We ran r2SCAN on ZrSi3O8 in #143 (under 1.5 GPa) and found that its electron band mass is 0.62 m₀.

When Cs2In2Br3Cl3 in #42 is calculated with LDA, the electron band mass is 0.22 m₀.

We ran PBEsol on Pb6S5Se in #38 (under 1 GPa) (remark: doubtful) and found that its electron band mass is 0.14 m₀.

When Cs2AgYF6 in #225 is calculated with r2SCAN, the electron band mass is 0.54 m₀.

When Pb2O3 in #14 (uniaxial strain ε = +2.4% along [100]) is calculated with PBE, the electron band mass is 1.45 m₀.

When Li2CaGeO4 in #121 ((001)-plane biaxial strain: -1.5%) is calculated with PW91, the electron band mass is 0.49 m₀.

When Cs4TiGeCl12 in R-3m (at 2 GPa) is calculated with PBE (remark: doubtful), the electron band mass is 1.69 m₀.

We ran r2SCAN on a freestanding sheet of CdF2 (uniaxial strain of +1.6% parallel to the shortest primitive vector) and found that its electron band mass is 0.54 m₀.

When Si3Ge3N8 in #146 is calculated with r2SCAN, the electron band mass is 0.36 m₀.

When LiFeBiNbO6 in #6 is calculated with PBEsol (remark: doubtful), the electron band mass is 1.40 m₀.

We ran PBE on ScCu2GaO4 in #164 ((0001)-plane biaxial strain: -3%) and found that its electron band mass is 0.47 m₀.

When ScLuTa2O8 in P2 (+1.5% uniaxial strain along [001]) is calculated with PBEsol (remark: doubtful), the electron band mass is 2.07 m₀.